Simulation summary

compound  symmetry  system  theory  remark  surface energy [J/m2]  experiment
(100) TaSi<sub>2</sub>C<sub>3</sub> surface  I-4m2  7.9 Å thin film  r2SCAN  -  1.95  -
(0001) Co surface  R-3m  22.6 Å thin film  r2SCAN  -  2.26  Co (phase not stated): mean surface energy = 2.282 J/m² (high temperature, printed temperature unit doubtful)
YbCuSb  P63mc  (11-20) surface, 8.9 Å film  SevenNet-l3i5 (machine-learned potential)  -  0.74  -
(11-20) Al<sub>3</sub>GaBAs<sub>5</sub> surface  R3m  5.8 Å thin film  HSEsol  doubtful: it includes the strain energy of another functional's geometry  0.74  -
(100) InNi<sub>2</sub>Zr<sub>2</sub> surface  Cmmm  7.8 Å thin film  r2SCAN  -  1.95  -
ZrNbSi  Pnma  (010) surface, 7.2 Å film  MS-PBEl  doubtful: it includes the strain energy of another functional's geometry  2.39  -
(001) In<sub>2</sub>NiY surface  Cmcm  3.6 Å thin film  r2SCAN  -  1.38  -
LaNb2O6  C2/m  (110) surface, 3.7 Å film  PBEsol  -  0.78  -
(11-20) ScKSe<sub>2</sub> surface  R-3m  9.9 Å thin film  HSE06  -  0.53  -
Sn2NiF6  P-3  (10-10) surface, 15.2 Å film  r2SCAN+rVV10  doubtful: it includes the strain energy of another functional's geometry  0.13  -
(110) Cu<sub>4</sub>Au surface  I4/mmm  7.7 Å thin film  OFR2  doubtful: it includes the strain energy of another functional's geometry  1.50  Cu0.8Au0.2 (alloy): mean surface energy = 1.16 J/m² (1123 K)
(11-20) RhRaF<sub>6</sub> surface  R-3m  11.4 Å thin film  r2SCAN  doubtful: the reference from which the result counts may be unsound  0.18  -
(11-20) Ni<sub>3</sub>Pd<sub>2</sub>Co<sub>3</sub> surface  R3m  5.1 Å thin film  r2SCAN  -  1.99  -
(100) TiZr<sub>2</sub>O<sub>6</sub> surface  P4<sub>2</sub>/mnm  9.5 Å thin film  rigid-ion Morse (force field)  -  2.29  -
(010) ordered In<sub>0.25</sub>Al<sub>0.75</sub>Sb surface  Cm  4.4 Å thin film  PBEsol  -  0.49  -
TiNbGe  P4/nmm  (101) surface, 9.7 Å film  PET-OMat-S (machine-learned potential)  -  2.21  -